Relaxed structures from a DFT study of these cases:
- HfCl4 adsorbed on a full inhibitor layer of butyltrihydroxysilane (bound by Si(nBu)(OH)3 → SiC4H11O3* + ½ H2; 5.1 per nm²) on bare Ru(0001)
- the reaction HfCl4 → HfCl3* + Cl* at a full inhibitor layer of butyltrihydroxysilane (bound by Si(nBu)(OH)3 → SiC4H11O3* + ½ H2; 5.1 per nm²) on bare Ru(0001)
- the reaction [C4H11O3Si]H* + HfCl4 → [C4H11O3Si]HfCl3* + HCl at a full inhibitor layer of butyltrihydroxysilane (bound by Si(nBu)(OH)3 → SiC4H11O3* + ½ H2; 5.1 per nm²) on bare Ru(0001)
- HfCl4 adsorbed on a full inhibitor layer of butyltrihydroxysilane (bound by Si(nBu)(OH)3 → SiC4H11O3* + ½ H2; 5.1 per nm²), less one molecule per cell, on bare Ru(0001)
- the reaction HfCl4 → HfCl3* + Cl* at a full inhibitor layer of butyltrihydroxysilane (bound by Si(nBu)(OH)3 → SiC4H11O3* + ½ H2; 5.1 per nm²), less one molecule per cell, on bare Ru(0001)
- the reaction HfCl4 → HfCl4* (between the inhibitors) at a full inhibitor layer of butyltrihydroxysilane (bound by Si(nBu)(OH)3 → SiC4H11O3* + ½ H2; 5.1 per nm²), less one molecule per cell, on bare Ru(0001)
- the reaction [C4H11O3Si]* + HfCl4 → Cl* + [C4H11O3Si]HfCl3* at a full inhibitor layer of butyltrihydroxysilane (bound by Si(nBu)(OH)3 → SiC4H11O3* + ½ H2; 5.1 per nm²), less one molecule per cell, on bare Ru(0001)

They can include metastable forms and reference structures, such as a clean host or a free molecule. Learned potentials proposed many of the starting structures, and made any amorphous part.

A slab (C28Cl4H77HfO21Ru100Si7), relaxed in r2SCAN+rVV10 with the first 50 atoms held:
238
Lattice="13.485 0 0 -6.7425 11.6784 0 0 0 32.5" pbc="T T F"
Ru 0 1.557 6
Ru 2.697 1.557 6
Ru 5.394 1.557 6
Ru 8.091 1.557 6
Ru 10.788 1.557 6
Ru -1.349 3.893 6
Ru 1.348 3.893 6
Ru 4.045 3.893 6
Ru 6.742 3.893 6
Ru 9.439 3.893 6
Ru -2.697 6.229 6
Ru 0 6.229 6
Ru 2.697 6.229 6
Ru 5.394 6.229 6
Ru 8.091 6.229 6
Ru -4.046 8.564 6
Ru -1.349 8.564 6
Ru 1.348 8.564 6
Ru 4.045 8.564 6
Ru 6.742 8.564 6
Ru -5.394 10.9 6
Ru -2.697 10.9 6
Ru 0 10.9 6
Ru 2.697 10.9 6
Ru 5.394 10.9 6
Ru 1.348 0.779 8.126
Ru 4.045 0.779 8.126
Ru 6.742 0.779 8.126
Ru 9.439 0.779 8.126
Ru 12.136 0.779 8.126
Ru 0 3.114 8.126
Ru 2.697 3.114 8.126
Ru 5.394 3.114 8.126
Ru 8.091 3.114 8.126
Ru 10.788 3.114 8.126
Ru -1.349 5.45 8.126
Ru 1.348 5.45 8.126
Ru 4.045 5.45 8.126
Ru 6.742 5.45 8.126
Ru 9.439 5.45 8.126
Ru -2.697 7.786 8.126
Ru 0 7.786 8.126
Ru 2.697 7.786 8.126
Ru 5.394 7.786 8.126
Ru 8.091 7.786 8.126
Ru -4.046 10.121 8.126
Ru -1.349 10.121 8.126
Ru 1.348 10.121 8.126
Ru 4.045 10.121 8.126
Ru 6.742 10.121 8.126
Ru 0.001 1.562 10.241
Ru 2.706 1.556 10.245
Ru 1.349 3.88 10.246
Ru 4.05 3.895 10.23
Ru 2.698 6.239 10.242
Ru 8.09 6.23 10.25
Ru -5.377 10.892 10.24
Ru 5.387 10.894 10.239
Ru 5.4 1.55 10.258
Ru 8.082 1.557 10.278
Ru 10.778 1.56 10.256
Ru -1.349 3.895 10.267
Ru 6.749 3.896 10.257
Ru 9.441 3.895 10.267
Ru -2.688 6.228 10.27
Ru -0.008 6.225 10.275
Ru 5.398 6.238 10.253
Ru -4.042 8.565 10.253
Ru -1.337 8.563 10.289
Ru 1.351 8.562 10.272
Ru 4.056 8.574 10.261
Ru 6.748 8.556 10.259
Ru -2.689 10.891 10.253
Ru -0.006 10.901 10.281
Ru 2.704 10.894 10.27
Ru 12.158 0.768 12.249
Ru 2.702 3.104 12.248
Ru 4.04 5.454 12.245
Ru 1.35 0.769 12.273
Ru 4.024 0.768 12.302
Ru 6.729 0.793 12.329
Ru 9.433 0.779 12.304
Ru 0.027 3.103 12.307
Ru 5.357 3.13 12.258
Ru 8.098 3.129 12.311
Ru 10.795 3.095 12.303
Ru -1.355 5.434 12.331
Ru 1.39 5.412 12.258
Ru 6.717 5.473 12.316
Ru 9.414 5.488 12.286
Ru -2.71 7.798 12.323
Ru 0.034 7.754 12.332
Ru 2.744 7.771 12.297
Ru 5.433 7.797 12.292
Ru 8.084 7.821 12.278
Ru -4.064 10.091 12.27
Ru -1.377 10.108 12.347
Ru 1.344 10.113 12.298
Ru 4.07 10.116 12.34
Ru 6.776 10.118 12.296
Cl -0.008 0.085 14.185
O 5.073 3.256 14.303
O 10.799 2.992 14.437
O 1.788 5.206 14.404
O 2.972 7.57 14.356
O 4.067 10.196 14.424
O 4.135 0.736 14.499
O 9.169 5.713 14.451
O -1.499 10.119 14.515
O 1.351 10.164 14.452
O 9.403 0.754 14.554
H 9.343 3.145 14.646
O -0.003 3.211 14.582
O 8.322 3.295 14.627
H 5.864 4.437 14.572
O 6.556 5.215 14.554
O -1.386 5.393 14.551
O 0.292 7.359 14.603
O -2.656 7.662 14.605
H -2.225 11.474 14.599
O 6.641 1.078 14.687
H 10.141 1.38 14.744
H 1.19 4.493 14.714
H -0.343 6.582 14.67
H 9.487 6.591 14.743
H -2.137 6.811 14.747
H 7.457 1.592 14.836
H 0.441 10.37 14.751
H -4.396 9.694 14.926
H 0.268 2.36 14.968
Si 1.793 6.76 15.048
Si 5.205 1.855 15.09
Si -1.497 3.867 15.104
H 4.529 7.71 15.132
Si 2.755 10.832 15.065
Si 8.001 4.82 15.194
Si -2.313 9.081 15.434
O 5.447 7.675 15.497
H 5.417 10.385 15.689
O -3.878 9.688 15.765
O 5.898 10.14 16.514
H 3.775 2.597 16.73
H -0.387 8.511 16.717
Cl 1.553 0.903 16.806
C 4.842 2.342 16.833
Si 5.856 8.484 16.832
C -1.529 3.623 16.95
C 2.043 6.585 16.871
C 2.699 10.579 16.889
H 11.525 1.488 16.952
H 5.333 3.313 16.969
H 1.532 4.482 16.998
C 8.303 5.043 16.999
H 3.129 6.469 16.977
C -1.43 8.691 17
H 2.783 9.485 16.958
H 9.396 4.947 17.08
H 0.546 10.869 17.125
H 8.096 6.098 17.227
H -1.805 6.579 17.233
O 7.448 8.41 17.218
H 10.122 2.497 17.281
H -0.49 3.537 17.279
H 1.787 7.516 17.387
H 3.614 10.955 17.354
C 11.199 2.396 17.478
H -1.911 4.517 17.453
Hf -5.433 10.278 17.528
C 1.349 5.41 17.557
H 0.266 5.568 17.55
H -1.429 9.588 17.624
C 1.474 11.025 17.69
H 7.757 3.084 17.772
C -1.979 7.504 17.797
H 8.274 0.425 17.875
H 4.613 0.494 17.944
H -3.065 7.589 17.911
C 5.013 1.502 18.093
C 7.659 4.141 18.052
H 6.587 4.345 18.113
H 3.815 8.105 18.217
H 6.076 1.387 18.329
H 4.87 5.904 18.326
C 4.896 8.065 18.361
H 1.185 9.214 18.8
H 6.38 6.584 18.903
C 5.291 6.703 18.948
H 3.219 2.212 19.002
C 11.449 2.22 18.975
H 2.898 4.978 18.968
C 1.827 5.203 18.99
Cl -3.596 10.038 18.98
C 1.389 10.27 19.016
H -0.986 1.952 19.121
H -0.286 7.14 19.075
H 5.133 8.857 19.078
H 10.736 0.194 19.22
H 1.152 3.149 19.17
C -1.347 7.394 19.181
C 4.282 2.168 19.259
H 4.621 3.211 19.326
H 9.342 4.091 19.379
C 8.281 4.359 19.426
Cl 6.744 10.859 19.419
H 9.504 1.43 19.516
H 11.312 3.188 19.469
H 1.726 6.145 19.541
H 2.372 10.293 19.499
H -0.657 10.809 19.519
C 10.561 1.184 19.641
H -2.083 5.396 19.601
C 1.084 4.094 19.717
H 8.251 5.429 19.661
H -1.379 8.378 19.656
H 0.025 4.336 19.826
C 0.338 10.81 19.97
C -2.051 6.382 20.07
H 7.309 0.161 20.253
H 7.589 2.499 20.294
H -3.082 6.691 20.257
C 4.85 6.526 20.402
C 7.592 3.567 20.525
H 3.807 6.845 20.502
H 4.108 0.454 20.575
C 4.449 1.489 20.61
H 6.552 3.878 20.641
H 10.765 1.119 20.712
H 1.494 3.927 20.715
H 4.868 5.462 20.663
H 5.49 1.491 20.934
H 0.287 10.219 20.887
H -1.551 6.273 21.035
H 5.738 8.369 21.151
H 6.759 6.947 21.335
H 3.863 2.004 21.375
C 5.726 7.301 21.379
H 8.091 3.697 21.487
H 5.377 7.185 22.406

A slab (C28Cl4H77HfO21Ru100Si7), relaxed in r2SCAN+rVV10 with the first 50 atoms held:
238
Lattice="13.485 0 0 -6.7425 11.6784 0 0 0 32.5" pbc="T T F"
Ru 0 1.557 6
Ru 2.697 1.557 6
Ru 5.394 1.557 6
Ru 8.091 1.557 6
Ru 10.788 1.557 6
Ru -1.349 3.893 6
Ru 1.348 3.893 6
Ru 4.045 3.893 6
Ru 6.742 3.893 6
Ru 9.439 3.893 6
Ru -2.697 6.229 6
Ru 0 6.229 6
Ru 2.697 6.229 6
Ru 5.394 6.229 6
Ru 8.091 6.229 6
Ru -4.046 8.564 6
Ru -1.349 8.564 6
Ru 1.348 8.564 6
Ru 4.045 8.564 6
Ru 6.742 8.564 6
Ru -5.394 10.9 6
Ru -2.697 10.9 6
Ru 0 10.9 6
Ru 2.697 10.9 6
Ru 5.394 10.9 6
Ru 1.348 0.779 8.126
Ru 4.045 0.779 8.126
Ru 6.742 0.779 8.126
Ru 9.439 0.779 8.126
Ru 12.136 0.779 8.126
Ru 0 3.114 8.126
Ru 2.697 3.114 8.126
Ru 5.394 3.114 8.126
Ru 8.091 3.114 8.126
Ru 10.788 3.114 8.126
Ru -1.349 5.45 8.126
Ru 1.348 5.45 8.126
Ru 4.045 5.45 8.126
Ru 6.742 5.45 8.126
Ru 9.439 5.45 8.126
Ru -2.697 7.786 8.126
Ru 0 7.786 8.126
Ru 2.697 7.786 8.126
Ru 5.394 7.786 8.126
Ru 8.091 7.786 8.126
Ru -4.046 10.121 8.126
Ru -1.349 10.121 8.126
Ru 1.348 10.121 8.126
Ru 4.045 10.121 8.126
Ru 6.742 10.121 8.126
Ru 0.001 1.558 10.243
Ru 1.353 3.882 10.248
Ru 4.05 3.893 10.23
Ru 2.7 6.234 10.241
Ru 5.397 6.237 10.245
Ru -4.041 8.565 10.248
Ru 4.056 8.567 10.249
Ru -5.382 10.892 10.243
Ru 5.39 10.895 10.24
Ru 2.699 1.554 10.254
Ru 5.4 1.554 10.266
Ru 8.085 1.559 10.278
Ru 10.778 1.559 10.253
Ru -1.347 3.89 10.268
Ru 6.755 3.894 10.258
Ru 9.445 3.895 10.272
Ru -2.683 6.232 10.269
Ru -0.003 6.226 10.275
Ru 8.101 6.231 10.252
Ru -1.339 8.568 10.286
Ru 1.344 8.564 10.268
Ru 6.747 8.555 10.252
Ru -2.692 10.895 10.261
Ru -0.01 10.905 10.287
Ru 2.694 10.893 10.263
Ru 12.153 0.759 12.247
Ru 4.051 5.459 12.25
Ru 1.345 0.762 12.287
Ru 4.023 0.782 12.313
Ru 6.731 0.807 12.341
Ru 9.445 0.764 12.299
Ru 0.044 3.102 12.305
Ru 2.707 3.11 12.253
Ru 8.11 3.13 12.326
Ru 10.806 3.071 12.313
Ru 5.364 3.151 12.266
Ru -1.341 5.42 12.318
Ru 1.392 5.421 12.264
Ru 6.74 5.491 12.312
Ru 9.444 5.485 12.295
Ru -2.713 7.811 12.316
Ru 0.014 7.759 12.327
Ru 2.726 7.773 12.281
Ru 5.427 7.79 12.272
Ru 8.071 7.819 12.276
Ru -4.073 10.104 12.268
Ru -1.383 10.118 12.349
Ru 1.33 10.121 12.303
Ru 4.061 10.101 12.31
Ru 6.761 10.102 12.302
Cl 13.383 0.033 14.219
O 5.103 3.342 14.297
O 10.936 2.738 14.433
O 8.188 3.186 14.424
O 1.752 5.316 14.423
O 9.426 5.62 14.4
O 2.832 7.718 14.37
O 9.557 0.735 14.492
O 4.163 0.78 14.517
O 3.866 9.976 14.546
O -1.539 10.163 14.545
O 1.274 10.236 14.497
O 0.125 3.209 14.624
H 6.046 4.622 14.601
O 6.754 5.347 14.555
H -2.535 5.394 14.643
O 0.18 7.441 14.61
O -2.821 7.86 14.55
H 3.557 8.99 14.6
H -2.138 11.533 14.591
O 6.678 1.188 14.685
H 10.164 1.584 14.664
H 7.412 1.896 14.704
H 1.209 4.566 14.745
O -1.536 5.176 14.67
H -0.54 6.794 14.763
H -3.465 7.124 14.753
H 0.348 10.436 14.757
H 0.516 2.39 14.981
Si 8.248 4.676 15.031
Si 5.231 1.936 15.082
Si 1.69 6.857 15.072
Si 2.639 10.934 15.135
Si -1.428 3.58 15.186
H -4.031 10.755 15.383
H 6.182 6.692 15.542
Si -2.405 9.17 15.471
H 5.67 10.135 15.829
O -3.855 9.978 15.947
O 5.684 7.138 16.253
O 6.227 9.829 16.561
H 3.74 2.618 16.701
H -0.504 8.453 16.735
Cl 1.519 0.912 16.824
C 4.816 2.412 16.821
C 8.516 4.89 16.856
C 1.962 6.703 16.889
C -1.43 3.406 17.031
H 5.262 3.403 16.958
H 1.579 4.575 17.046
H 9.555 4.573 17.025
H 8.536 5.98 17.006
H 3.055 6.632 16.968
C -1.536 8.684 17.019
C 2.634 10.706 16.96
H 2.77 9.617 17.051
H 11.631 1.294 17.24
H 0.479 10.94 17.204
H 10.198 2.314 17.329
H -2.043 6.595 17.274
Si 6.121 8.293 17.278
H -0.389 3.308 17.357
H 1.677 7.626 17.408
H 3.541 11.132 17.402
H -1.778 4.349 17.47
C 11.252 2.247 17.631
C 1.329 5.499 17.586
H 0.236 5.585 17.565
H -1.483 9.582 17.645
H 7.588 3.177 17.807
H 6.608 4.637 17.834
C -2.128 7.534 17.84
O 7.673 8.392 17.792
Hf -5.314 10.313 17.759
C 1.402 11.116 17.771
C 7.635 4.267 17.932
H 8.174 0.516 17.96
H 4.655 0.566 17.958
H -3.2 7.685 18.008
C 5.004 1.595 18.095
H 3.931 7.97 18.336
H 6.066 1.533 18.35
C 4.926 8.255 18.688
H 1.133 9.295 18.872
H 3.163 2.195 18.993
H 2.886 5.195 19.023
C 1.8 5.351 19.028
H -0.384 7.125 19.029
H 4.842 9.267 19.088
C 1.334 10.351 19.092
C 11.366 2.248 19.154
C 4.228 2.251 19.24
H 1.232 3.268 19.247
H 4.481 3.32 19.248
C -1.433 7.393 19.19
Cl -3.488 10.214 19.23
C 8.15 4.6 19.329
H -1.076 2.059 19.424
H 9.198 4.289 19.397
H 8.15 5.69 19.447
H 5.388 6.267 19.403
H 10.707 0.222 19.521
H 11.131 3.253 19.521
Cl 6.757 11.064 19.504
H 9.414 1.429 19.616
H -2.164 5.398 19.622
H 1.634 6.298 19.555
H 2.319 10.375 19.568
H -0.709 10.885 19.602
H -1.425 8.372 19.678
C 10.466 1.237 19.842
C 1.108 4.219 19.77
C 5.373 7.29 19.798
H 0.036 4.409 19.858
C -2.106 6.379 20.1
H 6.404 7.522 20.089
C 0.285 10.885 20.052
H 7.256 0.236 20.339
H -3.128 6.69 20.332
H 7.379 2.858 20.351
C 7.354 3.947 20.445
H 6.305 4.252 20.42
C 4.459 1.668 20.626
H 4.187 0.614 20.666
H 1.509 4.096 20.778
H 3.449 7.132 20.753
H 10.586 1.272 20.927
H 5.503 1.758 20.929
H -1.566 6.258 21.041
C 4.485 7.34 21.041
H 0.237 10.289 20.966
H 4.201 9.499 21.165
H 3.855 2.194 21.368
H 7.753 4.204 21.428
H 4.785 6.534 21.719
C 4.556 8.67 21.782
H 5.583 8.9 22.074
H 3.944 8.65 22.685

A slab (C28H77O21Ru100Si7), relaxed in r2SCAN+rVV10 with the first 50 atoms held:
233
Lattice="13.485 0 0 -6.7425 11.6784 0 0 0 30" pbc="T T F"
Ru 0 1.557 6
Ru 2.697 1.557 6
Ru 5.394 1.557 6
Ru 8.091 1.557 6
Ru 10.788 1.557 6
Ru -1.349 3.893 6
Ru 1.348 3.893 6
Ru 4.045 3.893 6
Ru 6.742 3.893 6
Ru 9.439 3.893 6
Ru -2.697 6.229 6
Ru 0 6.229 6
Ru 2.697 6.229 6
Ru 5.394 6.229 6
Ru 8.091 6.229 6
Ru -4.046 8.564 6
Ru -1.349 8.564 6
Ru 1.348 8.564 6
Ru 4.045 8.564 6
Ru 6.742 8.564 6
Ru -5.394 10.9 6
Ru -2.697 10.9 6
Ru 0 10.9 6
Ru 2.697 10.9 6
Ru 5.394 10.9 6
Ru 1.348 0.779 8.126
Ru 4.045 0.779 8.126
Ru 6.742 0.779 8.126
Ru 9.439 0.779 8.126
Ru 12.136 0.779 8.126
Ru 0 3.114 8.126
Ru 2.697 3.114 8.126
Ru 5.394 3.114 8.126
Ru 8.091 3.114 8.126
Ru 10.788 3.114 8.126
Ru -1.349 5.45 8.126
Ru 1.348 5.45 8.126
Ru 4.045 5.45 8.126
Ru 6.742 5.45 8.126
Ru 9.439 5.45 8.126
Ru -2.697 7.786 8.126
Ru 0 7.786 8.126
Ru 2.697 7.786 8.126
Ru 5.394 7.786 8.126
Ru 8.091 7.786 8.126
Ru -4.046 10.121 8.126
Ru -1.349 10.121 8.126
Ru 1.348 10.121 8.126
Ru 4.045 10.121 8.126
Ru 6.742 10.121 8.126
Ru 2.69 1.554 10.238
Ru 10.788 1.559 10.247
Ru 4.05 3.892 10.229
Ru 2.698 6.231 10.246
Ru 5.396 6.231 10.25
Ru 0.007 1.549 10.252
Ru 5.395 1.562 10.254
Ru 8.091 1.561 10.255
Ru -1.349 3.89 10.262
Ru 1.352 3.888 10.252
Ru 6.754 3.891 10.262
Ru 9.443 3.89 10.27
Ru -2.687 6.223 10.26
Ru -0.001 6.219 10.272
Ru 8.097 6.242 10.272
Ru -4.049 8.566 10.278
Ru -1.341 8.567 10.262
Ru 1.347 8.56 10.26
Ru 4.052 8.568 10.258
Ru 6.75 8.563 10.271
Ru -5.388 10.9 10.258
Ru -2.702 10.899 10.266
Ru -0.006 10.902 10.251
Ru 2.697 10.895 10.256
Ru 5.393 10.905 10.263
Ru 4.029 5.432 12.248
Ru 1.333 0.796 12.277
Ru 4.034 0.808 12.295
Ru 6.741 0.793 12.268
Ru 9.435 0.769 12.29
Ru 12.167 0.785 12.265
Ru 0.042 3.084 12.299
Ru 2.693 3.096 12.255
Ru 5.366 3.14 12.286
Ru 8.096 3.105 12.324
Ru 10.808 3.063 12.311
Ru -1.342 5.412 12.314
Ru 1.389 5.42 12.288
Ru 6.74 5.45 12.293
Ru 9.447 5.465 12.3
Ru -2.676 7.777 12.282
Ru 0.006 7.763 12.306
Ru 2.706 7.778 12.282
Ru 5.387 7.769 12.298
Ru 8.086 7.812 12.346
Ru -1.346 10.131 12.298
Ru 1.322 10.13 12.281
Ru 4.031 10.137 12.3
Ru -4.044 10.152 12.327
Ru 6.731 10.161 12.311
O 4.233 0.824 14.448
O 10.958 2.692 14.443
O 8.144 3.153 14.393
O 5.085 3.408 14.355
O 9.445 5.539 14.419
O 2.728 7.79 14.377
O 9.47 0.762 14.489
O 6.712 5.304 14.533
O 1.692 5.393 14.514
O 5.453 7.61 14.525
O -2.617 7.754 14.466
O 6.436 10.109 14.527
O -1.324 10.174 14.458
O 1.188 10.276 14.463
H -2.018 11.636 14.549
H 6.017 4.524 14.566
O -1.552 5.175 14.647
H -2.568 5.378 14.633
H 5.765 6.671 14.615
O 0.084 7.523 14.577
O 8.061 8.047 14.558
H 3.431 9.014 14.6
H -4.631 9.255 14.631
O -3.931 10.019 14.598
O 3.757 10.017 14.574
H 5.498 10.377 14.628
H 10.088 1.586 14.669
H 0.429 2.313 14.708
O 0.127 3.238 14.725
H -0.667 6.916 14.731
H -3.408 7.191 14.673
H 0.196 10.303 14.677
H 1.174 4.621 14.82
Si 8.219 4.643 14.997
H 7.262 2.029 15.082
Si 1.574 6.954 15.08
Si 6.665 8.572 15.133
Si -2.521 9.304 15.091
Si 2.509 10.972 15.136
Si 5.052 2.055 15.236
Si -1.451 3.598 15.182
O 6.546 1.421 15.448
H 3.103 2.828 16.354
H 3.214 0.353 16.821
C 4.013 2.352 16.753
C 8.317 4.645 16.858
C 1.71 7.028 16.925
C -2.291 9.107 16.922
C -1.56 3.529 17.037
C 6.394 8.754 16.962
H 5.523 9.428 17.017
C 2.472 10.817 16.978
H 9.226 4.095 17.131
H -2.86 7.021 17.057
H -1.211 8.943 17.053
H 0.298 10.853 17.098
H 8.49 5.677 17.185
H 5.454 6.82 17.184
H 2.779 6.977 17.172
H 1.379 8.028 17.23
H 2.721 9.759 17.151
H 11.844 1.379 17.316
H 10.27 2.148 17.263
H 6.973 3.009 17.269
H 6.21 4.584 17.318
H 4.468 3.089 17.419
H -0.551 3.652 17.442
H -2.113 4.413 17.38
H 1.266 4.971 17.413
H 7.223 9.321 17.402
H -2.511 10.052 17.43
H 3.305 11.375 17.416
C 3.62 1.092 17.523
H -0.128 6.038 17.493
H -4.133 8.129 17.524
C 11.293 2.273 17.641
C 7.123 4.043 17.596
C -3.05 7.96 17.593
C 0.944 5.975 17.723
C 1.162 11.151 17.704
H 7.808 0.559 17.809
C 6.09 7.492 17.771
H 4.515 0.639 17.97
H 7.02 6.944 17.956
H 1.695 1.79 18.159
C 2.585 1.337 18.616
H -4.927 10.989 18.643
H 4.416 8.218 18.911
H 1.06 9.39 18.928
C 7.263 4.055 19.115
H -1.572 7.622 19.111
C -2.657 7.783 19.056
C 5.401 7.774 19.107
C 1.069 10.477 19.071
C 11.276 2.334 19.166
H -3.212 5.691 19.207
C 1.142 6.113 19.229
C 2.196 0.058 19.346
H 2.972 2.075 19.329
H -1.076 10.674 19.297
H 8.154 3.477 19.394
H 2.215 6.062 19.449
H 9.525 1.107 19.49
H -1.178 2.401 19.53
H 5.816 2.478 19.47
H 10.789 3.269 19.469
H 7.448 5.079 19.457
H 0.816 7.112 19.54
H 11.044 0.21 19.557
H 5.153 4.103 19.611
H 5.214 6.822 19.616
H -2.85 8.718 19.595
H 6.316 9.689 19.587
H 1.973 10.693 19.65
C -3.387 6.633 19.733
H 9.019 6.805 19.73
C 10.566 1.159 19.818
C 6.035 3.491 19.818
H 0.739 4.05 19.758
H -0.68 5.096 19.82
C -0.164 10.897 19.857
H -3.683 11.299 19.855
C 0.393 5.053 20.024
C 6.198 8.695 20.023
H 1.421 0.233 20.097
H 6.591 0.294 20.057
H 7.201 8.297 20.205
H -3.072 6.503 20.77
H -0.228 10.38 20.816
H 10.568 1.243 20.906
H 6.167 3.453 20.901
H 5.707 8.814 20.99
H 0.535 5.181 21.099
